Calculated properties

* the gas-phase dissociative ionization e⁻ + Y(allyl)3 → Y(allyl)2⁺ + allyl + 2 e⁻: PBE0-D3(BJ)//ωB97X-D3(BJ) (remark: not checked against measurements) thermochemical threshold energy at 0 K 8.07 eV
* LiF (Fm-3m, no. 225), (111)[11-2] shear loading, all other σij = 0: r2SCAN (remark: past the first instability in r2SCAN) true shear stress (at 42% shear strain) 12.6 GPa, true shear stress (at 45.5% shear strain) 12.5 GPa, true shear stress (at 49% shear strain) 12.2 GPa
* gaseous GeCl2(NMe2), name: dichloro(dimethylamido)germanium: G0W0@ωB97X-D3(BJ)//ωB97X-D3(BJ) (remark: not checked against measurements) binding energy of occupied level 19 (counted from the highest, with levels of like energy grouped) 17.9 eV, binding energy of occupied level 20 (counted from the highest, with levels of like energy grouped) 21.1 eV, binding energy of occupied level 21 (counted from the highest, with levels of like energy grouped) 23.6 eV, binding energy of occupied level 22 (counted from the highest, with levels of like energy grouped) 24.6 eV, binding energy of occupied level 23 (counted from the highest, with levels of like energy grouped) 25.1 eV, binding energy of occupied level 24 (counted from the highest, with levels of like energy grouped) 28.4 eV
* the reaction CH3OH* → CH3* + OH* on Ru(0001) precovered with 1.9 (Cp) per nm², 1.59 nm² cell: harmonic transition-state theory on optB88-vdW//rev-vdW-DF2 (remark: the same calculation in rev-vdW-DF2 missed its lab check on clean surfaces' barriers) log10 of the forward rate constant in s⁻¹ (200 °C) -2.2, log10 of the forward rate constant in s⁻¹ (300 °C) 0.6, log10 of the forward rate constant in s⁻¹ (400 °C) 2.5, log10 of the backward rate constant in s⁻¹ (300 °C, per site at unit coverages) -7.0, log10 of the reaction probability per collision from the gas (300 °C, if the layer doesn't block it) -10.6
* diffusion of subsurface O toward the Si-terminated tetragonal MoSi2(112) surface, 9.7 O/nm² adlayer (8 per cell), initial state: weakest-bound atom at its most stable site up to 2.15 Å deep, final state: at its most stable surface site, others adsorbed throughout: rev-vdW-DF2 + harmonic transition-state theory (remark: not checked against measurements; the layer reconstructs the surface, and other reconstructions may be lower; a whole plane shifted sideways, so it may depend on the slab's size; metastable, as a structure with a displaced host atom lies over 1 eV lower) log10 of the rate constant in s⁻¹ (200 °C) 9.0, log10 of the rate constant in s⁻¹ (300 °C) 9.7, log10 of the rate constant in s⁻¹ (400 °C) 10.2
* F-for-O substitution in amorphous In-Zn oxide with 2 In to every 1 Zn, replacing O at a site with unrelaxed neighbours Zn at 1.87 Å, In at 2.04 Å, Zn at 2.05 Å: HSE06 (remark: a learned potential made the glass; not checked against measurements; one site in one model; a lower form exists) Fermi level, counted upwards from the conduction band minimum, at which the ion takes two electrons and parts into a neutral O vacancy and a distant ion (charge +1) 0.76 eV
* Zn3MgSe4 (P-43m, no. 215), iridium dopant on a zinc site (IrZn), ordered alloy: HSE06 lowest stable charge -1 e
* a-SiO2 on a-InGaZnO4, added O atom (bonded to 3 In at 2.08 to 2.20 Å and 1 Zn at 2.09 Å; 3.6 Å into the amorphous InGaZnO4 from the interface) at interstitial O (charge -2; 3.6 Å into the amorphous InGaZnO4 from the interface) in a stack: PBEsol ΔSCF on HSE06 geometries (remark: atoms' shifts narrowly missed their lab check; one small model of the interface; includes a wider rearrangement of the stack) core-level O 1s binding-energy shift (relative to the mean line inside the amorphous InGaZnO4 without the defect) -1.41 eV, initial-state part of the O 1s shift (relative to the mean line inside the amorphous InGaZnO4 without the defect) -1.35 eV, final-state (screening) part of the O 1s shift (relative to the mean line inside the amorphous InGaZnO4 without the defect) -0.06 eV